r²SCAN run on orthorhombic CrAu5 (space group Cmmm, #65), -2.25% biaxial strain parallel to (001) finished: longest center-to-vertex distance in the Cr coordination polyhedron = 2.910 angstrom